Relaxed structures from a DFT study of N on O's site near the interface of amorphous HfO2 on amorphous SiO2

They can include metastable forms and reference structures, such as a clean host or a free molecule. Learned potentials proposed many of the starting structures, and made any amorphous part.

A periodic cell (Hf80NO299Si70, charge +4, net moment 1 μB), relaxed in HSE06:
450
Lattice="11 11 0 -11 11 0 0 0 24.3671" pbc="T T T"
Hf -2.986 7.363 0.014
O 5.181 10.281 0.018
Si -2.973 13.384 0.133
O -3.986 14.654 0.071
O 6.968 14.652 0.084
Hf -7.683 10.771 0.194
Si 7.906 13.315 0.163
Hf -3.009 18.34 0.155
Hf 3.208 10.746 0.26
O 0.667 8.619 0.369
O 1.16 3.249 0.609
O 1.169 14.278 0.56
O 0.805 19.762 0.613
Hf -6.668 7.586 0.881
O -3.926 12.254 0.893
O -1.752 2.761 1.01
Hf -0.501 4.593 0.999
Hf 4.268 7.557 0.967
O 6.967 12.206 0.959
O -1.664 13.824 1.029
Hf -0.25 10.242 1.126
Hf -0.409 15.678 1.122
O -4.744 8.048 1.177
O -2.307 5.761 1.278
O 6.17 7.99 1.277
O -1.979 8.7 1.329
O 1.497 11.248 1.268
O -9.322 11.258 1.32
Hf -3.717 10.084 1.415
Hf -0.167 21.44 1.405
Hf 7.227 10.037 1.538
O -2.299 16.81 1.49
O -2.04 19.674 1.454
O -7.526 9.287 1.855
O -1.877 11.171 1.927
O 3.906 11.79 1.907
O -7.024 11.937 1.851
O 3.214 9.148 2.042
O 8.988 11.111 2.018
Hf -8.805 13.091 2.105
Hf 2.221 13.123 2.057
O 0.575 5.819 2.239
O 0.647 16.937 2.281
O 4.216 14.281 2.434
O 3.41 17.703 2.447
Hf -5.298 12.989 2.51
O 3.428 6.627 2.595
O -6.83 14.393 2.563
Hf 5.634 12.867 2.702
O -5.16 10.791 2.813
O 0.156 1.402 2.854
Hf -3.218 4.928 2.942
O 0.24 9.102 2.872
O -3.563 14.03 2.927
O 7.334 13.952 2.933
O 5.751 10.718 2.986
O 0.306 12.755 3.011
Hf -1.682 12.932 3.038
O 0.195 20.177 3.02
Hf -1.775 1.866 3.069
O -1.272 4.095 3.104
O -1.13 15.161 3.225
Hf -3.066 15.982 3.242
Hf 1.655 18.695 3.196
Hf 1.7 7.713 3.257
O -3.378 9.248 3.271
O -5.116 5.503 3.431
Hf -1.632 8.31 3.351
O 7.514 9.149 3.39
O 1.873 14.708 3.362
Hf -1.667 19.326 3.448
Hf -7.255 10.483 3.45
Hf 3.674 10.427 3.57
Hf 3.848 15.962 3.559
O 1.499 3.418 3.653
O -5.001 16.462 3.749
Hf 4.031 5.035 3.791
O -8.43 12.035 3.923
O -2.704 6.649 4.016
O 2.564 12.024 3.951
Hf 0.303 5.011 4.099
O -2.721 11.634 4.312
Hf 0.449 16.064 4.293
O -2.629 17.695 4.345
O -0.045 7.13 4.365
O -8.183 8.819 4.447
O 8.151 11.621 4.399
O -0.038 18.159 4.404
O -5.43 12.64 4.454
O 2.234 17.058 4.625
O 2.681 8.7 4.658
Hf -4.313 10.261 4.737
O 5.356 12.614 4.674
O 2.135 5.775 4.752
Hf 6.629 10.12 4.905
Hf 1.169 13.04 4.998
Hf 1.158 1.923 5.094
O -0.992 2.37 5.13
O -3.494 4.471 5.236
O -6.325 10.364 5.236
O -0.942 13.342 5.185
Hf -4.445 6.367 5.331
O -4.867 8.335 5.302
O -1.658 9.016 5.292
O 4.622 10.1 5.306
O 3.983 14.934 5.335
O -7.167 14.744 5.418
O -1.702 20.126 5.357
O -3.265 15.449 5.466
O 6.136 8.171 5.572
O 0.349 11.203 5.641
O 4.553 17.389 5.572
O 4.461 6.248 5.657
O -10.738 11.173 5.708
O -0.799 5.23 5.803
O 1.343 14.915 5.784
Hf -4.392 17.218 5.762
Hf -1.725 11.414 6.035
O -0.736 16.343 5.991
Hf -6.832 8.449 6.123
Hf 9.184 11.36 6.106
Hf -6.436 12.934 6.094
Hf -1.088 7.29 6.167
Hf -1.089 18.345 6.225
Hf -2.08 3.689 6.306
Hf 4.159 8.299 6.255
Hf 4.488 13.221 6.367
O -8.377 12.35 6.515
O 1.248 3.419 6.601
O -3.634 10.706 6.612
Hf -1.795 14.666 6.56
Hf 2.847 16.219 6.569
Hf 2.732 5.082 6.674
O 7.292 10.713 6.737
O 2.48 12.629 6.655
O -2.958 6.724 6.866
O 0.453 8.131 7.127
O -2.849 17.852 7.078
O 0.517 19.129 7.144
Hf 0.867 10.172 7.215
O -2.482 12.859 7.186
O 8.449 12.915 7.178
Hf -10.161 10.161 7.3
O -4.939 13.76 7.314
O -8.224 9.719 7.449
O 3.256 18.068 7.482
O 2.718 9.454 7.622
O -6.026 11.565 7.582
O 4.872 11.56 7.636
O 5.965 13.877 7.624
O -1.116 10.386 7.743
O 3.347 6.79 7.77
O 9.811 10.356 7.815
O -5.864 8.785 7.893
O -4.969 16.732 7.941
O 1.124 5.675 7.956
O 5.079 8.698 8.047
O 0.154 14.095 8.05
O 3.488 14.706 7.962
O 1.341 16.59 7.99
O 3.567 3.75 8.052
O -1.855 4.426 8.191
O -5.217 5.767 8.21
Hf -4.103 11.916 8.176
Hf 2.053 2.257 8.282
Hf 6.794 12.016 8.277
O -1.997 15.372 8.424
O -10.214 11.706 8.639
Hf 1.929 13.283 8.551
O 0.958 11.498 8.706
Hf -3.255 6.044 8.799
Hf 1.691 7.578 8.764
Hf -5.521 14.922 8.829
Hf 1.736 18.502 8.762
Hf -6.879 10.341 8.963
Hf -3.038 17.122 8.972
Hf 4.11 10.338 9.08
Hf -0.036 15.704 9.235
O -1.063 17.607 9.225
Hf -0.2 4.902 9.254
O -1.312 6.676 9.293
Hf -6.065 7.386 9.347
Hf 5.148 15.02 9.309
Hf 4.906 7.271 9.417
O -7.633 12.318 9.478
O -4.791 10.452 9.562
O 6.144 10.46 9.638
O -2.532 12.15 9.642
O 3.366 12.269 9.611
O 0.494 20.078 9.612
O 1.09 3.337 9.71
O -7.755 8.53 9.704
O 0.438 9.034 9.667
Hf -0.824 10.892 9.736
O 8.455 12.128 9.672
O -4.021 7.591 9.793
O 6.918 7.59 9.812
Hf 10.123 10.858 9.783
O 3.205 8.276 9.898
O -3.923 4.545 10.044
O -5.046 13.279 10.002
O -3.904 15.563 10.032
O 3.886 16.8 10.013
O 5.999 13.217 10.121
O 4.498 5.31 10.234
O 1.483 14.61 10.338
O 0.939 6.407 10.473
O 1.164 17.336 10.459
Hf -2.862 13.918 10.607
O 9.106 9.311 10.682
O -1.914 9.39 10.693
Hf 7.991 13.834 10.704
O -1.156 3.745 10.787
N 3.94 4.291 10.942
Hf -0.688 7.783 10.883
O -1.075 14.791 10.907
Hf -0.51 18.732 10.9
Hf 7.096 9.341 11.039
Hf -3.927 9.377 11.012
O -0.181 12.05 11.135
O 4.043 14.67 11.12
O -0.266 0.978 11.297
O 5.164 8.316 11.345
O -5.851 8.437 11.309
O 3.954 10.564 11.314
O -6.931 10.747 11.269
Hf -6.72 12.782 11.311
O 2.783 4.606 11.366
Hf 4.174 12.692 11.502
Hf 2.659 16.16 11.512
Hf 0.458 2.717 11.565
O -2.052 17.703 11.764
O -2.016 6.688 11.933
Hf 0.35 13.722 11.961
Si -6.775 9.433 12.23
O -3.704 10.917 12.18
O 7.316 10.872 12.235
Si 4.219 9.283 12.266
O -8.553 13.024 12.299
Hf 1.76 6.047 12.477
O 2.359 12.839 12.454
O -3.088 13.447 12.454
O 7.8 13.435 12.551
O 0.437 18.728 12.585
O 0.42 7.65 12.66
O 0.615 4.451 12.76
O -5.535 12.693 12.833
O -8.152 8.991 12.928
O -3.728 8.213 13.019
O 7.252 8.179 12.994
O 2.874 8.73 13.003
O 5.409 12.518 12.997
Si -3.987 12.234 13.06
Si 6.974 12.163 13.146
O 1.064 15.435 13.064
O 3.515 17.048 13.057
Si -2.609 18.003 13.234
Si -2.652 7.012 13.351
O 3.38 6.169 13.522
O 5.211 9.676 13.507
O -5.771 9.779 13.475
O 0.489 2.44 13.835
Si -9.1 12.619 13.825
O 0.296 13.015 13.831
O 1.56 10.742 13.905
O -9.392 11.061 13.862
Si 1.739 12.333 13.917
O -3.287 16.769 14.009
O -3.343 5.796 14.124
Si 0.079 18.588 14.143
Si -4.803 8.716 14.201
Si 6.257 8.686 14.238
O -1.535 18.705 14.217
Si 0.021 7.429 14.271
Si -8.875 9.595 14.271
O -1.508 4.019 14.37
Si 0.11 4.125 14.401
O -1.549 7.666 14.373
Si 2.182 9.357 14.373
O 0.555 5.917 14.482
O -5.613 7.374 14.518
O -1.281 15.274 14.484
Si 4.32 17.127 14.453
O -3.613 11.958 14.599
Si 0.322 15.633 14.555
O 5.496 7.358 14.696
O 7.449 11.942 14.664
O 5.006 15.666 14.662
Si 4.402 6.158 14.758
O -5.923 15.69 14.83
O 0.52 17.21 14.825
O 0.864 19.792 14.85
O -8.07 13.089 14.93
O 0.99 8.46 15.002
O 2.778 12.785 15.032
Si -2.689 4.754 15.197
Si -2.61 15.884 15.202
O -3.846 9.422 15.287
O 7.217 9.417 15.296
O -7.792 9.648 15.444
O 3.275 9.507 15.516
Si -3.23 10.888 15.732
Si 7.803 10.871 15.797
O -3.715 14.852 15.812
O 3.454 17.385 15.808
O -3.862 3.863 15.853
O 0.606 3.893 15.93
O 0.836 14.903 15.894
Si 5.52 14.923 16.019
O -1.647 10.976 16.091
Si -5.313 14.9 16.121
O 3.625 6.381 16.157
O 9.373 10.965 16.197
O 4.96 13.422 16.24
O -5.968 13.432 16.327
O -1.925 5.548 16.37
O -2.153 16.849 16.419
Si 3.463 12.881 16.494
Si -7.527 13.035 16.467
O 0.433 12.419 16.843
O 0.437 1.434 16.932
Si -7.586 10.04 16.989
Si 3.521 9.897 17.061
O -3.908 11.241 17.14
O -7.83 11.618 17.143
Si 0.949 2.968 17.212
O 7.072 11.223 17.183
O 3.314 11.473 17.247
Si 1.007 13.925 17.169
O 2.564 3.05 17.338
O -6.047 9.847 17.304
O 4.933 15.783 17.272
Si 4.12 17.192 17.282
O 5.056 9.65 17.366
Si -0.898 11.647 17.379
O 2.601 13.892 17.406
Si 10.092 11.686 17.47
O -5.824 15.693 17.454
Si 4.386 6.109 17.562
O -5.75 7.297 17.601
O 5.578 7.164 17.766
Si -2.053 5.762 17.96
O 2.636 8.969 18.019
O -8.469 9.116 17.957
Si -1.98 16.808 18.021
Si -4.78 10.328 18.122
O -1.784 1.864 18.18
Si 6.274 10.264 18.182
O -1.738 12.774 18.2
O -3.4 6.517 18.271
O -0.79 6.638 18.424
O 2.987 17.48 18.398
O -0.611 10.501 18.49
O 0.296 14.392 18.545
O -2.126 15.29 18.505
O -0.619 17.551 18.466
O 0.254 3.437 18.601
O -4.04 8.985 18.626
O 10.362 10.611 18.647
O -2.181 4.373 18.747
O 3.293 6.406 18.711
Si -4.579 7.466 18.693
O 7.129 8.999 18.704
O -3.124 17.539 18.838
Si 6.626 7.486 18.934
Si -1.228 14.079 19.014
Si -1.27 3.108 19.086
Si 2.624 18.931 19.062
Si 2.705 7.855 19.189
O -5.092 11.227 19.413
O 5.873 11.124 19.479
O 1.227 7.656 19.705
Si -0.311 7.269 19.821
O 1.224 18.807 19.793
Si -0.285 18.289 19.866
Si -1.112 10.212 20.008
Si 9.835 10.209 20.129
O -5.061 7.05 20.183
O -7.285 8.376 20.188
O -1.125 8.614 20.215
O -1.182 19.6 20.204
O -2.588 10.792 20.308
O 5.967 7.198 20.376
O 3.647 8.421 20.393
O 8.358 10.777 20.45
Si -4.018 11.489 20.58
O -1.39 13.924 20.627
O -1.429 2.804 20.68
Si 6.903 11.436 20.677
O -3.844 13.073 20.746
O 7.064 13.03 20.787
O -0.52 6.161 20.993
O -0.076 10.937 21.035
Si -6.282 7.521 21.129
O -0.49 17.219 21.076
O 10.837 10.871 21.226
Si 4.695 7.56 21.283
Si -2.762 2.775 21.602
Si -2.707 13.86 21.569
O 3.879 17.271 21.716
O 3.884 6.266 21.8
O -4.678 10.911 21.925
O -3.263 4.254 22.001
O 6.228 10.875 22.029
O -3.29 15.308 21.975
O -5.628 8.455 22.307
O 1.073 7.451 22.501
O 5.304 8.435 22.513
Si 0.427 11.32 22.507
O 0.939 1.881 22.614
Si -0.314 6.544 22.55
O 1 12.849 22.563
Si -0.376 17.618 22.64
Si -10.613 11.34 22.654
O -5.867 15.192 22.74
O 5.143 15.195 22.666
O 0.971 18.568 22.654
O 2.53 4.118 22.829
O 2.558 15.094 22.787
Si 3.821 5.119 22.944
O 1.711 10.252 22.88
Si 3.832 16.126 22.872
Si -4.883 9.733 22.963
O -9.294 10.31 22.987
O 8.403 12.964 23.021
O -2.468 13.069 22.988
Si -4.37 4.584 23.139
O -1.558 7.399 23.073
Si 6.053 9.729 23.116
O -1.65 18.436 23.142
Si -4.365 15.603 23.156
Si 1.572 8.638 23.435
Si 1.92 2.797 23.534
O -4.265 6.121 23.539
Si 1.929 13.793 23.511
O -0.201 5.285 23.575
O -4.272 17.12 23.611
Si 1.564 19.709 23.579
O -3.497 9.352 23.724
O -0.606 10.994 23.675
O -0.241 16.375 23.681
O -7.836 8.628 23.862
O 3.115 8.619 23.943
O 7.44 9.354 23.871
O 10.436 11.059 23.9
O -7.943 12.801 24.111
O -5.724 10.323 24.237
O 3.03 12.779 24.166
O 3.908 16.904 24.281
O 3.872 5.892 24.363

A periodic cell (Hf80NO299Si70, charge +3, net moment 2 μB), relaxed in HSE06:
450
Lattice="11 11 0 -11 11 0 0 0 24.3671" pbc="T T T"
Hf -2.962 7.351 0.072
Si -2.917 13.332 0.139
O -3.932 14.614 0.109
O 7.029 14.63 0.14
Hf -2.979 18.353 0.118
Hf -7.747 10.717 0.239
Si 8.018 13.331 0.211
Hf 3.23 10.758 0.33
O 0.734 8.623 0.429
O 1.124 3.266 0.528
O 0.81 19.596 0.477
O 1.17 14.269 0.576
Hf -6.661 7.581 0.908
Hf 4.329 7.605 0.913
O -3.867 12.173 0.862
O 7.093 12.191 0.994
O -1.619 13.781 1.039
O -1.665 2.795 1.076
Hf -0.371 4.711 1.101
Hf -0.386 15.666 1.085
O -4.741 8.06 1.218
Hf -0.202 10.226 1.192
Hf -0.191 21.196 1.214
O -2.253 5.756 1.302
O 6.243 8.052 1.269
O -2.273 16.747 1.339
O -1.948 8.681 1.397
O -9.469 11.235 1.361
O 1.507 11.282 1.354
O -1.972 19.662 1.446
Hf -3.656 10.048 1.474
Hf 7.321 10.055 1.555
O -7.56 9.275 1.847
O -7.046 11.854 1.845
O 3.325 9.238 2.01
O 9.19 11.139 2.029
O -1.807 11.167 2.018
O 3.944 11.837 1.954
Hf -8.737 13.176 2.03
Hf 2.274 13.192 2.12
O 0.581 6.042 2.301
O -6.686 14.293 2.312
O 0.557 16.975 2.298
O 4.309 14.281 2.439
O 3.458 6.705 2.496
Hf -5.258 12.876 2.494
O 3.409 17.714 2.482
Hf 5.721 12.886 2.697
O -5.15 10.746 2.81
O -3.528 13.901 2.902
Hf -3.136 4.921 2.986
O 0.267 9.119 2.958
O 5.82 10.736 2.966
O 7.451 13.925 2.98
Hf -3.128 15.886 3.004
O 0.221 20.082 2.979
O 0.359 1.845 3.08
Hf -1.67 1.906 3.091
O 1.978 3.92 3.119
Hf -1.654 12.902 3.119
O 0.382 12.853 3.149
O -1.146 4.184 3.189
O 1.99 14.927 3.173
O -1.161 15.136 3.2
Hf 1.732 7.697 3.278
O -3.329 9.254 3.337
Hf 1.649 18.623 3.256
O -5.067 5.462 3.403
O 7.632 9.21 3.4
Hf 3.845 4.894 3.464
Hf -1.581 8.306 3.467
Hf -7.313 10.494 3.469
Hf 3.85 15.956 3.542
O -5.051 16.401 3.476
Hf -1.611 19.279 3.514
Hf 3.721 10.48 3.596
O -2.712 6.666 4.012
O 2.615 12.097 4.039
O -8.362 12.158 3.952
O -2.726 17.617 4.093
Hf 0.416 5.085 4.258
Hf 0.413 16 4.28
O -8.232 8.825 4.443
O -2.714 11.6 4.393
O 8.248 11.589 4.391
O -0.052 7.15 4.53
O -5.478 12.624 4.468
O -0.094 18.079 4.517
O 2.238 6.065 4.64
O 2.806 8.777 4.64
O 5.431 12.629 4.666
O 2.184 17.055 4.657
Hf -4.333 10.241 4.775
Hf 6.689 10.198 4.887
Hf 1.107 1.939 5.057
Hf 1.112 12.886 5.149
O -1.024 2.32 5.177
O -3.415 4.472 5.242
O -6.341 10.306 5.189
O -0.988 13.265 5.244
Hf -4.446 6.353 5.282
O -4.894 8.31 5.272
O 4.685 10.198 5.34
O -7.01 14.9 5.263
O 3.962 14.927 5.32
O -3.366 15.386 5.315
O 6.189 8.231 5.447
O -1.675 9.02 5.416
Hf -4.379 17.226 5.364
O -1.672 19.966 5.463
O 1.349 3.882 5.632
O 4.538 17.353 5.553
O 4.588 6.317 5.656
O 1.349 14.824 5.688
O -10.679 11.172 5.783
O 0.368 11.116 5.888
O -0.826 5.304 5.985
O -0.811 16.227 6.02
Hf 4.269 8.317 6.149
Hf -6.861 8.437 6.087
Hf -1.735 11.275 6.128
Hf 9.24 11.4 6.136
Hf -6.483 13.098 6.09
Hf 4.47 13.237 6.314
Hf -2.026 3.699 6.393
Hf -1.118 7.303 6.384
Hf -1.104 18.222 6.393
Hf 2.852 5.189 6.496
Hf -1.983 14.606 6.51
O -8.46 12.689 6.574
Hf 2.821 16.233 6.55
O -3.654 10.611 6.674
O 7.34 10.708 6.736
O 2.492 12.578 6.757
O -3.101 6.723 6.872
O -3.058 17.636 6.99
O 0.543 8.152 7.166
O -8.186 9.842 7.232
O -2.54 12.778 7.205
O 8.412 12.91 7.158
O 0.541 19.029 7.201
Hf 0.841 21.039 7.343
O -4.956 13.841 7.359
O -6.038 11.626 7.47
O 3.195 18.081 7.453
O 3.323 7 7.62
Hf 0.856 10.142 7.566
O 4.928 11.631 7.615
O 5.96 13.916 7.555
O 0.098 3.025 7.829
O 1.248 5.609 7.84
O 3.487 3.79 7.928
O -5.91 8.801 7.857
O -1.138 10.338 7.922
O 9.847 10.448 7.869
O 3.459 14.752 7.934
O 5.021 8.829 8.037
O 0.085 14.083 7.993
O 1.295 16.518 7.98
Hf -4.154 11.899 8.187
Hf 6.879 12.069 8.246
O -2.169 4.361 8.313
O -5.369 5.776 8.33
O 2.648 9.506 8.299
Hf 1.901 2.273 8.443
O 5.672 5.738 8.357
O -2.179 15.281 8.419
Hf 1.869 13.349 8.58
Hf -3.33 6.068 8.808
Hf 1.663 7.379 8.779
Hf -6.972 10.42 8.839
O -9.973 11.462 8.799
O -1.317 6.733 8.899
Hf -5.693 14.791 8.926
Hf 1.762 18.358 8.899
Hf -0.185 4.621 8.989
O 0.866 11.612 8.961
Hf -3.226 17.042 8.951
O -1.243 17.614 9.02
Hf 4.217 10.58 9.1
Hf 5.169 14.938 9.206
Hf -0.186 15.678 9.161
Hf 4.869 7.352 9.299
Hf -6.165 7.46 9.328
O -7.532 12.404 9.482
O -7.836 8.709 9.585
O -4.913 10.453 9.558
O 6.25 10.544 9.588
O 3.448 12.492 9.59
O 0.452 19.943 9.604
O 0.447 8.928 9.719
O -2.556 12.103 9.678
O 8.525 12.204 9.661
O -4.108 7.642 9.767
O 6.862 7.615 9.817
Hf 10.191 10.924 9.831
Hf -0.921 10.893 9.925
O 1.397 3.51 10.033
O -4.977 13.166 9.986
O 3.362 17.191 10.004
O -4.037 4.614 10.118
O 6.05 13.241 10.057
O -4.064 15.535 10.117
O 0.707 6.185 10.294
O 3.096 6.972 10.296
O 1.383 14.596 10.332
O 0.847 17.211 10.46
Hf -2.962 13.89 10.601
Hf 8.036 13.953 10.62
O -1.101 3.808 10.742
Hf -0.781 7.61 10.702
O -1.986 9.294 10.697
O 9.09 9.381 10.668
Hf -0.649 18.692 10.809
O -1.166 14.798 10.858
N -6.89 14.916 10.862
Hf -4.01 9.364 10.994
Hf 7.1 9.4 10.98
O 4.017 14.867 11.004
O 4.936 8.639 11.061
O -0.166 1.092 11.27
O -5.963 8.386 11.309
O -7.051 10.684 11.322
O 3.883 10.82 11.309
O -0.344 12.018 11.382
Hf -6.756 12.645 11.389
Hf 4.121 12.902 11.53
Hf 2.502 16.209 11.511
Hf 0.446 2.88 11.683
O 3.747 4.715 11.693
O -2.167 6.574 11.727
O -2.215 17.681 11.66
Hf 2.06 6.186 12.004
Hf 0.236 13.77 11.962
Si 4.145 9.503 12.202
O -3.724 10.899 12.17
O 7.264 10.9 12.218
Si -6.861 9.371 12.258
O -8.515 13.054 12.36
O 0.487 7.431 12.472
O 2.308 12.994 12.457
O -3.084 13.435 12.463
O 7.866 13.466 12.454
O 0.312 18.747 12.499
O 0.966 4.632 12.822
O -3.815 8.157 12.92
O 7.087 8.165 12.887
O 2.787 8.938 12.871
O -5.517 12.669 12.885
O 5.436 12.667 12.94
O -8.236 8.953 12.978
O 0.946 15.511 13.035
Si -3.97 12.212 13.07
Si 6.993 12.245 13.072
O 3.439 17.023 13.063
Si -2.747 18.001 13.134
Si -2.692 6.978 13.18
O 5.154 9.74 13.445
O 3.247 6.42 13.544
O -5.822 9.721 13.478
O 0.517 2.55 13.828
O -9.457 11.095 13.85
O 1.553 10.895 13.944
Si 1.712 12.48 13.937
Si -9.122 12.651 13.852
O 0.272 13.163 13.884
O -3.397 16.778 13.942
O -1.543 7.748 14.028
O -3.311 5.797 14.06
Si 0.022 7.388 14.079
Si -0.051 18.626 14.058
O -1.673 18.733 14.093
Si -4.816 8.664 14.164
Si 6.19 8.741 14.183
O -1.422 4.063 14.314
Si 2.11 9.451 14.298
Si -8.983 9.62 14.278
Si 0.21 4.31 14.427
Si 4.286 17.095 14.435
O -5.628 7.326 14.505
O -1.375 15.303 14.478
Si 0.226 15.676 14.543
O -3.551 11.918 14.592
O 7.455 12.024 14.596
O 4.985 15.636 14.625
O 0.319 5.97 14.703
O 5.427 7.445 14.718
Si 4.275 6.284 14.767
O 0.89 8.532 14.772
O -6.082 15.79 14.815
O 0.384 17.267 14.783
O 0.713 19.835 14.783
O 2.797 12.944 15.001
O -8.11 13.04 15.001
Si -2.638 4.762 15.13
O -3.818 9.368 15.219
O 7.205 9.489 15.174
Si -2.715 15.925 15.156
O 3.178 9.485 15.485
O -7.929 9.664 15.477
O -3.832 3.848 15.746
Si -3.192 10.823 15.706
Si 7.807 10.931 15.706
O -3.836 14.91 15.747
O 3.447 17.351 15.809
O 0.676 3.915 15.943
O 0.778 14.99 15.896
Si 5.559 14.917 15.972
O -1.614 10.92 16.098
O 9.376 11.011 16.115
Si -5.427 14.978 16.079
O 3.536 6.489 16.188
O 4.971 13.431 16.256
O -6.008 13.488 16.325
O -1.965 5.557 16.355
O -2.273 16.899 16.373
Si 3.45 12.943 16.482
Si -7.543 13.026 16.522
O 0.418 12.469 16.805
O 0.435 1.451 16.915
Si 3.494 9.928 17.009
Si -7.598 10.032 17.004
O -3.885 11.177 17.104
O 7.087 11.267 17.099
Si 0.975 13.981 17.147
Si 0.953 2.983 17.219
O 5.054 9.744 17.25
O -6.038 9.832 17.228
O 3.249 11.505 17.165
O -7.801 11.61 17.221
O 5.006 15.79 17.233
Si 4.15 17.174 17.268
O 2.562 3.034 17.41
Si -0.886 11.659 17.362
Si 10.086 11.693 17.419
O 2.573 13.947 17.392
O -5.896 15.769 17.427
Si 4.315 6.179 17.573
O -5.739 7.296 17.588
O 5.497 7.241 17.787
Si -2.055 5.753 17.946
O -8.429 9.09 17.999
Si -2.061 16.818 17.971
O 2.692 9.023 18.058
Si -4.795 10.314 18.093
Si 6.278 10.316 18.094
O -1.765 12.784 18.144
O -1.787 1.842 18.178
O -3.376 6.541 18.288
O -0.781 6.599 18.443
O -2.19 15.292 18.433
O 3.027 17.438 18.401
O -0.686 17.538 18.406
O -0.55 10.563 18.512
O 0.248 14.424 18.524
O 0.233 3.438 18.601
O 7.125 9.039 18.609
O 10.347 10.567 18.551
O -2.209 4.353 18.716
Si -4.584 7.453 18.7
O -4.083 8.984 18.662
O 3.251 6.446 18.753
O -3.194 17.546 18.808
Si 6.596 7.546 18.911
Si -1.281 14.095 18.966
Si -1.288 3.1 19.076
Si 2.638 18.878 19.073
Si 2.692 7.907 19.232
O -5.101 11.249 19.364
O 5.913 11.173 19.405
O 1.194 7.738 19.7
O 1.204 18.731 19.728
Si -0.329 7.287 19.824
Si -0.314 18.251 19.81
Si -1.107 10.235 20.005
Si 9.854 10.186 20.049
O -1.185 19.579 20.148
O -5.079 7.002 20.173
O -7.313 8.313 20.242
O -1.167 8.632 20.172
O -2.582 10.838 20.246
O 5.983 7.322 20.381
O 8.391 10.774 20.4
O 3.618 8.431 20.472
Si -4.031 11.479 20.549
Si 6.93 11.416 20.634
O -1.444 13.935 20.578
O -1.435 2.81 20.673
O 7.082 12.999 20.848
O -3.887 13.062 20.774
O -0.516 6.206 21.027
O -0.537 17.181 21.019
O -0.104 10.92 21.092
O -0.098 21.842 21.109
Si -6.27 7.472 21.156
Si 4.705 7.571 21.319
Si -2.738 2.767 21.636
Si -2.726 13.849 21.565
O 3.95 6.222 21.778
O 3.916 17.216 21.759
O -4.651 10.835 21.876
O 6.235 10.778 21.938
O -3.257 4.239 22.038
O -3.294 15.295 22.001
O -5.587 8.399 22.316
O 1.064 7.527 22.499
O 1.013 18.503 22.516
O 0.972 1.818 22.559
Si -0.31 6.604 22.584
O 5.327 8.383 22.597
Si -10.582 11.278 22.562
Si 0.411 11.321 22.558
O 0.99 12.849 22.593
Si -0.354 17.576 22.581
O 2.562 4.08 22.798
O 2.58 15.07 22.816
O -5.847 15.153 22.806
O 5.172 15.155 22.755
Si 3.843 5.096 22.947
O -9.273 10.244 22.935
O 1.712 10.284 22.927
Si 3.859 16.09 22.93
Si -4.894 9.713 22.969
O -2.437 13.057 22.974
O -1.57 7.448 23.093
Si 6.076 9.729 23.117
O 8.491 12.981 23.06
O -1.607 18.42 23.112
Si -4.338 4.562 23.204
Si -4.345 15.572 23.208
Si 1.898 2.777 23.5
Si 1.594 8.674 23.462
Si 1.935 13.776 23.542
Si 1.616 19.618 23.468
O -0.146 5.387 23.644
O -4.239 6.099 23.604
O -0.191 16.346 23.631
O -0.602 10.987 23.742
O -4.26 17.096 23.655
O -7.813 8.561 23.838
O -3.525 9.353 23.782
O 10.42 10.941 23.758
O 3.143 8.649 23.932
O 7.483 9.389 23.862
O -5.823 10.335 24.15
O -8.008 12.785 24.179
O 3.039 12.782 24.209
O 3.877 5.911 24.341
O 5.2 10.339 24.346
O 3.92 16.878 24.334
